DFT results

low-density a-InGaZnO4 (ρ = 5.24 g/cm³), Ga atom (bonded to 4 O; 3.71 Å from the defect) at interstitial H (charge -1; as H on metal; nearest metals In at 1.7 Å, Ga at 2.7 Å, Zn at 3.0 Å, Zn at 3.3 Å and Ga at 3.5 Å) / LAK on r2SCAN geometries (remark: such values missed their lab check; a learned potential made the glass; usually not the lowest form at this charge) / C_Q(⁷¹Ga) -12.7 MHz